Calculated properties

compound, system, functional, remark, result
W(110) at a terrace loading of 0.9 I/nm², "etch step *WI2 + *I → WI3(g) (the W is an adatom, and takes I from the terrace), in-plane supercell area: 1.13 nm2", rev-vdW-DF2//r2SCAN+rVV10, not checked against measurements; other bonds change too, surface reaction energy before product desorption 0.30 eV
"AlN(0001), with three F for every four top Al atoms", "etch step *AlF2 + HCl(g) → *AlF2-Cl + H (on 1 N) (HCl splitting its H-Cl bond), 1.00 nm² cell", HSE06-D3(BJ)//r2SCAN+rVV10, not checked against measurements; other bonds change too; the polar slab has an unscreened field; the product isn't quite the equation's, ΔE_rxn (separated reactants → product) -0.80 eV
amorphous Al2O3 with 7.2 OH per nm², "reaction SnCl4 → SnCl3* + Cl*, 1.11 nm² cell", optB88-vdW//r2SCAN+rVV10, not checked against measurements; one patch of a glass that a learned potential made; other bonds change too; the slab has a lower form, energy of the adsorbed products relative to the separated reactants -1.10 eV
amorphous SiO2 film surface with an areal OH density of 4.1/nm², "reaction O-H* + MoCp2H2 → O-MoH(C5H5)2* + H2 (MoCp2H2 = bis(cyclopentadienyl)dihydridomolybdenum) at a full inhibitor layer of bis(dimethylamino)dimethylsilane (bound by SiMe2(NMe2)2 + H* → SiC4H12N* + C2H7N; 2.1 per nm²), less one molecule per cell,, 1.45 nm² periodic slab model", optB88-vdW//r2SCAN+rVV10, not checked against measurements; one patch of a glass that a learned potential made; the reference layer relaxed to a lower form; the slab has a lower form, "energy of the adsorbed products relative to the separated reactants -0.61 eV; overall reaction energy, separated reactants to separated products -0.48 eV"
dissociation of SiCl2F* into SiClF* and Cl* on Si-terminated hexagonal MoSi2(10-11), -, r2SCAN+rVV10//rev-vdW-DF2, not checked against measurements, "reaction energy relative to isolated adsorbed species, without coadsorbate interactions -0.78 eV"
Al–Br bond scission in AlBr* to give Al* and Br* on Al-terminated Al3Ta(110), -, r2SCAN+rVV10//rev-vdW-DF2, this method puts whole depositions too far uphill; the surface itself rearranges, "reaction energy relative to isolated adsorbed species, without coadsorbate interactions -0.31 eV"
CH3C(CH2)C(CH2)CH2 + O → CH3C(CH)C(CH2)CH2 + OH reaction with all species adsorbed on Ru(10-15), -, rev-vdW-DF2, not checked against measurements, "reaction energy relative to isolated adsorbed species, without coadsorbate interactions 0.24 eV"
"monoclinic ZrO2(-111), hydroxylated (4.5 bridging OH per nm²)", "reaction [C2H5O]* + Hf(NMe2)4 → NMe2* + [C2H5O]Hf(NMe2)3 (Hf(NMe2)4 = tetrakis(dimethylamido)hafnium) at a full inhibitor layer of ethanol (bound by EtOH + OH* → C2H5O* + H2O; 4.5 per nm²), less one molecule per cell,, 1.33 nm² periodic slab model", optB88-vdW//r2SCAN+rVV10, not checked against measurements, "overall reaction energy, separated reactants to separated products 1.89 eV"
MoOCl4* + H* → MoOCl3* + HCl* on Si-terminated Mo5Si3(110), -, r2SCAN+rVV10//rev-vdW-DF2, this method puts whole depositions too far uphill; a bond is so stretched that an adsorbate may be little more than its pieces, "reaction energy relative to isolated adsorbed species, without coadsorbate interactions 0.84 eV"
Si(111) terminated with one H per outermost Si atom, "etch step (*Si)GeF3 + F2(g) → *SiF + GeF4(g) (F2 breaking the last Ge-Si back bond), in-plane supercell area: 1.15 nm2", HSE06-D3(BJ)//r2SCAN+rVV10, not checked against measurements, "overall reaction energy, separated reactants to separated products -6.12 eV"
amorphous HfO2 film surface with an areal OH density of 6.7/nm², "reaction O-H* + Hf(NMe2)4 → O-Hf(NMe2)3* + HNMe2 (Hf(NMe2)4 = tetrakis(dimethylamido)hafnium) at a full inhibitor layer of (diethylamino)trimethylsilane (bound by SiMe3(NEt2) + H* → SiC3H9* + C4H11N; 2.5 per nm²), 1.19 nm² periodic slab model", rev-vdW-DF2//r2SCAN+rVV10, "not checked against measurements; a surface atom is drawn up, over an unknown barrier; one patch of a glass that a learned potential made", "energy of the adsorbed products relative to the separated reactants -0.33 eV; overall reaction energy, separated reactants to separated products -0.05 eV"
hydrogenated amorphous silicon carbon nitride (SiCN:H) with 39 at.% H (model composition Si36N22C28H54), "reaction Si-C + H2S → Si-SH + H-C of one molecule with one Si-C bond, attack on Si bonded to 2 N and 2 C, cleaving one typical 1.84 Å bond to C that carries 2 H and 2 Si, at 106°, 113° and 114° to that bond", PBE0-D3(BJ) on r2SCAN+rVV10 geometries, the same calculation in r2SCAN+rVV10 missed its lab check on reaction energies; the glass is a bond-switching model, "ΔrE relative to the infinitely separated molecule and glass, negative if exoergic 0.51 eV"
IrCl(CO)(ads) → IrCl(ads) + CO(ads) on mixed-terminated (Al/Ir) IrAl(110), -, optB88-vdW//rev-vdW-DF2, this method puts whole depositions too far uphill, "reaction energy relative to isolated adsorbed species, without coadsorbate interactions -0.02 eV"
reaction HI* + O* → OH* + I* on Al/Sc-terminated Al3Sc(111), -, RPBE//rev-vdW-DF2, not checked against measurements, "reaction energy relative to isolated adsorbed species, without coadsorbate interactions -0.66 eV"
elementary step *Al(CH3CH(CH2)CH3)2Cl → *Al(CH3CH(CH2)CH3)Cl + *CH3CH(CH2)CH3 over the Al-terminated RuAl (100) facet, -, r2SCAN+rVV10//rev-vdW-DF2, this method puts whole depositions too far uphill, "reaction energy relative to isolated adsorbed species, without coadsorbate interactions 0.51 eV"
the reaction SiHI2* → SiHI* + I* on Si-terminated Mo3Si(110), -, r2SCAN+rVV10//rev-vdW-DF2, not checked against measurements, "reaction energy relative to isolated adsorbed species, without coadsorbate interactions -0.07 eV"
reaction Ni(dmap)2* → Ni(dmap)* + dmap* on Ni(111), dmap: 1-dimethylamino-2-propoxide, r2SCAN+rVV10//rev-vdW-DF2, this method puts whole depositions too far uphill, "reaction energy relative to isolated adsorbed species, without coadsorbate interactions -0.58 eV"
the reaction AlF3* → AlF2* + F* on Mo(110), -, optB88-vdW//rev-vdW-DF2, this method puts whole depositions too far uphill, "reaction energy relative to isolated adsorbed species, without coadsorbate interactions 0.46 eV"
bare Co(0001), "reaction [C6H5N]H* + HfCl4 → [C6H5N]HfCl3* + HCl at a full inhibitor layer of aniline (bound by aniline → C6H6N* + ½ H2; 2.0 per nm²), 1.47 nm² cell", r2SCAN+rVV10, not checked against measurements; the separated products may be too high, "overall reaction energy, separated reactants to separated products -0.37 eV"
Si40O40N18C10H14 model of amorphous SiOCN with 11 at.% hydrogen, "reaction Si-N + HF → Si-F + H-N of one molecule with one Si-N bond, one 1.73 Å Si-N bond singled out for a low TS, attacked Si center bearing 3 O and 1 N, outgoing N attached to 1 H and 2 Si with its other bonds 116° and 116° from the one that breaks", PBE0-D3(BJ) on r2SCAN+rVV10 geometries, the same calculation in r2SCAN+rVV10 missed its lab check on reaction energies; the glass is a bond-switching model, "ΔrE relative to the infinitely separated molecule and glass, negative if exoergic -0.45 eV"
Ir(PF3)3 dissociation into Ir(PF3)2 and PF3 on the Si-terminated (011) surface of IrSi (lattice axes b < a < c), -, RPBE//rev-vdW-DF2, this method puts whole depositions too far uphill, "reaction energy relative to isolated adsorbed species, without coadsorbate interactions -0.31 eV"
"SiClI* → SiCl* + I* step on the Si-terminated RhSi(011) slab (MnP prototype, axes b < a < c)", -, r2SCAN+rVV10//rev-vdW-DF2, not checked against measurements, "reaction energy relative to isolated adsorbed species, without coadsorbate interactions 0.09 eV"
phosphosilicate glass (PSG) with P:Si = 1:8 (Si32P4O74 model), "reaction Si-O + HBr → Si-Br + H-O of one molecule with one Si-O bond, representative scissile bond of 1.61 Å, attacked Si center 4-fold coordinated by O, departing O 2-fold by Si with a bond angle of 158°", r2SCAN on r2SCAN+rVV10 geometries, the same calculation in r2SCAN+rVV10 missed its lab check on reaction energies; the glass is a bond-switching model, "ΔrE relative to the infinitely separated molecule and glass, negative if exoergic 1.02 eV"
reaction Ti(Cp)* + H* → Ti* + CpH* on Al-terminated γ-TiAl(110), -, rev-vdW-DF2, this method puts whole depositions too far uphill, "reaction energy relative to isolated adsorbed species, without coadsorbate interactions 2.70 eV"